DFT results

With r2SCAN on HSE06 geometries, we obtain for a vacancy of Al next to a vacancy of O in theta-Al2O3 (C2/m) (charge -2, spin 1/2, on the Al site with 4 O at a mean 1.77 Å and the O site with 3 Al at a mean 1.83 Å, about Cs symmetry, nucleus: Al with 6 O at 1.84 to 1.96 Å, part of the defect, 4.75 Å from the atom with the most spin) (remark: the isotropic part lacks core polarization) an isotropic ²⁷Al hyperfine coupling a of -0.45 MHz and an axial ²⁷Al hyperfine coupling b (A∥ = a + 2b) of 0.29 MHz.